DFT results

Q: What does HSE give for ordered Zr$_{0.5}$Ti$_{0.5}$As (space group #187)?
A: The heat of formation is -1.19 eV/atom.

Q: What does GGA-PBEsol give for ordered Hf$_{0.25}$Ti$_{0.75}$Zn (space group #139)?
A: The heat of formation is -0.19 eV/atom.

Q: What does HSE give for ZnCa$_{4}$ (space group #139)?
A: The heat of formation is -0.07 eV/atom.

Task: estimate the HSE result for InCd$_{2}$KTe$_{2}$Se$_{2}$ (space group #42).
Answer: heat of formation -0.73 eV/atom

Task: estimate the HSE result for AgRbH$_{3}$ (space group #139).
Answer: heat of formation 0.03 eV/atom

Task: estimate the r²SCAN result for ordered AlAs$_{0.5}$Sb$_{0.5}$ (space group #160).
Answer: heat of formation -0.40 eV/atom

Q: What does GGA-PBEsol give for Zn$_{2}$SrP$_{2}$ (space group #164)?
A: The heat of formation is -0.70 eV/atom.

Task: estimate the MACE-MPA-0 (machine-learned potential) result for PbSnSeTe (space group #186) (remark: doubtful: it includes the strain energy of another functional's geometry).
Answer: heat of formation -0.28 eV/atom

Q: What does r2SCAN+D3(BJ) give for Nb$_{3}$HfN$_{4}$ (space group #139)?
A: The heat of formation is -1.37 eV/atom.

Q: What does LDA give for ZnTi$_{2}$Ge$_{3}$ (space group #38) (remark: doubtful: it includes the strain energy of another functional's geometry)?
A: The heat of formation is -0.48 eV/atom.

Task: estimate the N12 result for SnMnTl$_{2}$S$_{4}$ (space group #121).
Answer: heat of formation -0.32 eV/atom

Task: estimate the HSE result for LaAu5 (space group F-43m).
Answer: heat of formation -0.51 eV/atom

Measurements on InCuTe2 (I-42d) find a formation enthalpy of -107.1 kJ/mol.
Task: estimate the r²SCAN result for InCuTe$_{2}$ (space group #160).
Answer: heat of formation -0.32 eV/atom

Q: What does PET-MAD-S 1.6 (machine-learned potential) give for Nb5Ge (space group Cmmm)?
A: The heat of formation is -0.18 eV/atom.

Q: What does HSE give for W7Ge (space group Pm-3) (remark: doubtful: it includes the strain energy of another functional's geometry)?
A: The heat of formation is 0.19 eV/atom.

Task: estimate the optPBE-vdW result for AuPrSi (space group #186).
Answer: heat of formation -0.83 eV/atom